Calculated properties

isolated neutral Tc–Tc atom pair, lowest electronic state obtained, classical binary collision, repulsive part of the potential only, energy in the centre-of-mass frame
functional: scalar-relativistic CCSD(T)
remark: not checked against measurements; less sure, as one determinant describes the pair poorly
cross section for momentum transfer at an energy of 100 eV: 4.37 Å²
cross section for momentum transfer at an energy of 300 eV: 2.97 Å²
cross section for momentum transfer at an energy of 1000 eV: 1.76 Å²
cross section for momentum transfer at an energy of 3000 eV: 0.943 Å²